Simulation summary

HSE06 ΔSCF on r2SCAN+rVV10 geometries predicts that a surface O atom (bonded to 2 Si, and to Al of the adsorbate; 1.5 Å below the adsorbate-free surface's top heavy atom) beside intact adsorbed AlEt3 on amorphous SiO2 with a surface Si-CH3 density of 4.1 nm⁻² (coverage 0.69 per nm²) (remark: its lab check passed, but had no case like this; one small patch, and a learned potential made the glass; at best metastable, as a reacted form is lower) has an O 1s BE (vs. E_vac of the adsorbate-free surface, one-point calibration to experiment) of 537.79 eV and an O 1s BE shift from the substrate signal of 0.52 eV.